Simulation summary

Formula; System; Method; Remark; Result
polar Pca2₁ phase of ZrO₂ with 3.12 cat.% Be and compensating vacancies on 1.56% of O sites; (001) film at -2% biaxial strain, one quasi-random Zr31BeO63 cell, single domain, axis 1 the long one and 3 along the polarization as counted from fluorite; DFT-PBEsol; not checked against measurements; "second-order elastic constant C11 395 GPa; second-order elastic constant C22 367 GPa; second-order elastic constant C33 382 GPa; second-order elastic constant C23 137 GPa; second-order elastic constant C13 133 GPa; second-order elastic constant C12 181 GPa"
layered hexagonal (held flat) Ga0.75Sc0.25N with Al on 33.3% of the cation sites; stress-free, one quasi-random Ga20Al16Sc12N48 cell; DFT-PBEsol; -; "lattice parameter a 3.412 Å; cell parameter c 4.414 Å"
clean Cu(111) surface; "reaction HfCl4 → HfCl3* + Cl* at a full inhibitor layer of ethanol (bound by EtOH → C2H5O* + ½ H2; 4.7 per nm²), less one molecule per cell,, 1.48 nm² cell"; rev-vdW-DF2//r2SCAN+rVV10; "not checked against measurements; the inhibitors move aside, over an unknown barrier"; "saddle-point energy relative to the isolated reactants -1.71 eV; shift of the transition-state energy by the inhibitor, inhibited less uninhibited surface, each at its best site -1.07 eV; energy change of reaction from isolated reactants to adsorbed products -1.78 eV"
thermal ALD of Ru on Ru(0001) from Ru(acac)3, then H2; doses: 10 Pa for 2 s then 100 Pa for 10 s, with 5 s purges, acac: acetylacetonate; a mean-field microkinetic model on r2SCAN+rVV10//rev-vdW-DF2 (worse than guessing on published processes); "this model missed its lab check; the model has no sink for the precursor's carbon, so any that stays limits growth; no growth of Ru, with solid C favoured; that may be false, as this functional puts deposition too far uphill"; net growth per cycle (GPC) of Ru at 100 °C 0.00 atoms/nm²